Simulation summary

[r²SCAN with HSE06 band edges] K2SrP4O12 (space group I-4), K vacancy (remark: further charges may be stable): transition level above valence band (0/-1) = 2.03 eV, transition level below conduction band (0/-1) = 5.61 eV
[DD-RSH-CAM] Ag10Si4O13 (space group P-1), interstitial H: transition level above valence band (+1/0) = 2.57 eV, transition level below conduction band (+1/0) = 0.05 eV
[r²SCAN with HSE06 band edges] Cu₂CdSiTeSe₃ (space group Cm), magnesium atom occupying a copper lattice site (MgCu): transition level above valence band (+1/0) = 1.36 eV, transition level below conduction band (+1/0) = 0.01 eV
[HSE06] lutetium pyrogermanate (space group P-1), antimony atom occupying a germanium lattice site (SbGe), 2i position, fractional coordinates 0.23, 0.94, 0.35: transition level above valence band (+1/-1) = 3.88 eV, transition level below conduction band (+1/-1) = 1.42 eV
[HSE06] tin(IV) sulfite (space group P2₁/c), aluminum atom occupying a tin lattice site (AlSn) (remark: further charges may be stable): transition level above valence band (0/-1) = 1.09 eV, transition level below conduction band (0/-1) = 3.29 eV
[r²SCAN with HSE06 band edges] Ho₂Si₄CN₆ (space group P2₁/c), vacant holmium site (VHo), 4e (0.17, 0.07, 0.91) (remark: 4f levels left out): transition level above valence band (-2/-3) = 1.81 eV, transition level below conduction band (-2/-3) = 2.62 eV
[DD-RSH-CAM] BeSiAsP (space group I2₁2₁2₁), carbon atom occupying an arsenic lattice site (CAs): transition level above valence band (0/-1) = 0.07 eV, transition level below conduction band (0/-1) = 1.53 eV
[DD-RSH-CAM] Li₂MgSi (space group P-43m), lithium self-interstitial (Liᵢ): transition level above valence band (+1/0) = 0.43 eV, transition level below conduction band (+1/0) = 0.02 eV
[HSE06] Cd4Te2SeS (space group I-42m), Se vacancy (remark: further charges may be stable): transition level above valence band (+2/0) = 1.11 eV, transition level below conduction band (+2/0) = 0.27 eV
[r²SCAN+rVV10 with HSE06 band edges] 2H-molybdenum sulfide selenide (space group P6₃mc), sulfur self-interstitial (Sᵢ) (remark: further charges may be stable): transition level above valence band (0/-2) = 1.27 eV, transition level below conduction band (0/-2) = 0.09 eV
[r²SCAN with HSE06 band edges] Sr2O(CN2) (space group R-3m), N on O's site: transition level above valence band (0/-1) = 2.14 eV, transition level below conduction band (0/-1) = 2.77 eV
[DD-RSH-CAM] bridgmanite (magnesium metasilicate), vacant oxygen site (VO), on the 8d position, fractional coordinates 0.2, 0.55, 0.7: transition level above valence band (+2/+1) = 5.46 eV, transition level below conduction band (+2/+1) = 4.42 eV, transition level above valence band (+1/0) = 5.64 eV, transition level below conduction band (+1/0) = 4.23 eV, transition level above valence band (0/-1) = 8.01 eV, transition level below conduction band (0/-1) = 1.86 eV
[HSE06] Sr₂RhSbO₆ (space group P2₁/c), lanthanum atom occupying a strontium lattice site (LaSr): transition level above valence band (+1/0) = 1.93 eV, transition level below conduction band (+1/0) = 0.10 eV
[r²SCAN+rVV10 with HSE06 band edges] TeSe (space group P1), vacant selenium site (VSe), site 1a: 0.5 0.23 0.68 (remark: further charges may be stable): transition level above valence band (+2/0) = 0.31 eV, transition level below conduction band (+2/0) = 0.70 eV, transition level above valence band (0/-1) = 0.39 eV, transition level below conduction band (0/-1) = 0.62 eV, transition level above valence band (-1/-2) = 0.59 eV, transition level below conduction band (-1/-2) = 0.42 eV
[r²SCAN with HSE06 band edges] Mg2Ge3O8 (space group C2/m), Mg on Ge's site, site 2a at 0 0 0 (remark: further charges may be stable): transition level above valence band (-1/-2) = 2.08 eV, transition level below conduction band (-1/-2) = 3.24 eV
[HSE06] V₂O₃(SeO₄)₂ (space group C2/c), silicon atom occupying a vanadium lattice site (Si_V): transition level above valence band (0/-1) = 3.22 eV, transition level below conduction band (0/-1) = 0.52 eV